DFT results

r2SCAN meta-GGA run on Ce2PdPtP2 (space group P-6m2) finished: total magnetic moment per atom = 0.34 μB/atom
r2SCAN meta-GGA run on LiSr2SiO4F (space group P21/m) finished: m_e* = 0.49 m0